{"formula": "PdSe2O5", "sg": "C2/c, monoclinic", "xc": "HSE06+D3", "magnetization M [μB per atom]": 0.00}
{"formula": "Na3GdI6", "sg": "C2, monoclinic", "xc": "DFT (r2SCAN)", "E_f [eV atom⁻¹]": -1.54}
{"formula": "Nd4Pt3Ga16", "sg": "P4/mmm, tetragonal", "xc": "DFT (r2SCAN)", "remark": "4f moments left out", "magnetization M [μB per atom]": 0.00}
{"formula": "ordered GeTe0.8Se0.2", "sg": "I4/mmm, tetragonal", "xc": "r2SCAN+rVV10", "theoretical energy gap [eV]": 0.07}
{"formula": "NaPrF4", "sg": "P1, triclinic", "xc": "r2SCAN+rVV10", "modulus of rigidity [GPa]": 39, "modulus of elasticity in tension [GPa]": 99}
{"formula": "Ti3NbO", "sg": "Pm-3m", "xc": "DFT (r2SCAN)", "modulus of rigidity [GPa]": 70, "modulus of elasticity in tension [GPa]": 186}
{"formula": "Pt5Cu", "sg": "Cmmm", "xc": "DFT (r2SCAN)", "E_f [eV atom⁻¹]": -0.10}
{"formula": "Dy3Al", "sg": "P63/mmc, hexagonal", "xc": "DFT (r2SCAN)", "particle elongation (Gibbs–Wulff construction)": 1.02, "flatness of the equilibrium crystal shape": 1, "area fraction of the dominant facet family in the Wulff shape [%]": 46, "weighted surface energy of the Wulff shape [J m-2]": 1.16, "formation energy at a particle size of 5 nm [eV atom⁻¹]": -0.016, "particle sphericity from the Wulff construction": 0.97}
{"formula": "Cu3In3O8", "sg": "C2/m, monoclinic", "xc": "DFT (r2SCAN)", "volume [Å³ per atom]": 12.0}
{"formula": "Zr3Al", "sg": "Pm-3m, cubic", "xc": "RPBE", "adsorption energy of atomic hydrogen at the GGA-RPBE level [eV]": -0.90, "ΔE(*H) − ΔE(*OH) (GGA-RPBE) [eV]": 1.03}
{"formula": "Y2Fe2Si2B", "sg": "Cm, monoclinic", "xc": "DFT (r2SCAN)", "max. atomic moment [Bohr magnetons]": 1.68, "saturation magnetization [T]": 0.01, "absolute spin polarisation at the Fermi level [%]": 4}
{"formula": "ScO2", "sg": "C2/m", "case": "(11-1) surface", "xc": "band alignment (HSE06, as a correction to r2SCAN+rVV10)", "barrier height min(Φ_e, Φ_h) from InP at the HSE06 level [eV]": 1.56}
{"formula": "CuMgInTe3", "sg": "Cm, monoclinic", "xc": "hybrid DFT (HSE06)", "theoretical minimum direct band gap [eV]": 1.41}
{"formula": "AgZnGaSe3", "sg": "I-42d, tetragonal", "xc": "DFT (r2SCAN)", "E_f [eV atom⁻¹]": -0.63}
{"formula": "LiCr(CO3)2", "sg": "R-3, rhombohedral", "xc": "r2SCAN+U", "particle elongation (Gibbs–Wulff construction)": 1, "flatness of the equilibrium crystal shape": 1.92, "area fraction of the dominant facet family in the Wulff shape [%]": 45, "weighted surface energy of the Wulff shape [J m-2]": 0.63, "formation energy at a particle size of 5 nm [eV atom⁻¹]": -1.885, "particle sphericity from the Wulff construction": 0.85}
{"formula": "PdSc8In7F48", "sg": "P-1", "xc": "DFT (r2SCAN)", "remark": "the magnetic order is undecided", "magnetization M [μB per atom]": 0.02}
{"formula": "Co3NiSi8", "sg": "Pm-3m, cubic", "xc": "DFT (r2SCAN)", "modulus of rigidity [GPa]": 85, "modulus of elasticity in tension [GPa]": 223}
{"formula": "BaMg10Al2", "sg": "Fmmm, orthorhombic", "case": "(100)-oriented surface", "xc": "DFT (r2SCAN)", "workfunction [eV]": 3.61}
{"formula": "Sc2Hf3BN4", "sg": "C2/m", "xc": "DFT (r2SCAN)", "E_f [eV atom⁻¹]": -1.80}
{"formula": "cadmium thiogallate (CdGa2S4)", "case": "(100)-oriented surface", "xc": "r2SCAN+rVV10", "ionization potential [eV]": 6.58}
{"formula": "La3YO6", "sg": "R-3", "case": "(21-34) surface", "xc": "DFT (r2SCAN)", "surface energy [J m-2]": 0.98}
{"formula": "Ca2Pd12Ge7", "sg": "P-6", "case": "(12-31) surface, slab: large", "xc": "DFT (r2SCAN)", "r2SCAN-calculated hydrogen adsorption energy ΔE_H [eV]": -0.53, "r2SCAN-calculated sulfur adsorption energy ΔE_S [eV]": -1.262, "r2SCAN-calculated ΔΔE_ads(H − S) [eV]": 0.73}
{"formula": "Er3HfN4", "sg": "Cmmm, orthorhombic", "xc": "DFT (r2SCAN)", "modulus of rigidity [GPa]": 160, "modulus of elasticity in tension [GPa]": 383}
{"formula": "CuAl2-type iron distannide", "case": "double counting: fixed, kelvin: 600", "xc": "r2SCAN+DMFT at 600 K with a fixed double counting, paramagnetic", "charge gap of the paramagnetic DMFT solution [eV]": 0.0, "DMFT long-time local moment along one axis in the paramagnetic state, maximum over sites [Bohr magnetons]": 1.48, "maximum instantaneous local moment along a single axis (DMFT) [Bohr magnetons]": 2.17}